compound	symmetry	system	functional	result
MgCdZnS3	P3m1	-2.4% biaxial strain in the (0001) plane	GGA-PBEsol	average volume per atom 21.5 A^3/atom
trigonal CdZn₅S₄Te₂	P3m1, #156	-	HSE	ΔHf -0.73 eV atom⁻¹
monoclinic InGaTlSb₃	Cc, #9	-	r2SCAN+D4	ΔHf -0.09 eV atom⁻¹
tetragonal Cu₂Ag	P4/nmm, #129	-	r2SCAN+SOC	average volume per atom 14.0 A^3/atom